formula & space group & functional & V/N [Å³ per atom] \\
\hline
Na$_3$Li$_3$Sb$_2$ & P3m1, No. 156 & PBE & 24.9 \\